Al2AsP (P-6m2), 1 + 1 superlattice
functional: PET-MAD-S 1.6 (machine-learned potential)
shear modulus (Hill average): 34.95 GPa
Young's modulus (Hill average): 93.52 GPa
highest zone-centre vibration of the computed cell: 402.1 cm⁻¹
Poisson's ratio (Hill average): 0.338
longitudinal speed of sound in a polycrystal: 6.062 km/s
transverse speed of sound in a polycrystal: 3.001 km/s

Nb2CoIrSi2 (P-4m2), 1 + 1 superlattice
functional: LDA
shear modulus (Hill average): 102.7 GPa
Young's modulus (Hill average): 266.9 GPa
Poisson's ratio (Hill average): 0.299
longitudinal speed of sound in a polycrystal: 6.366 km/s
transverse speed of sound in a polycrystal: 3.406 km/s
elastic Debye temperature: 455.1 K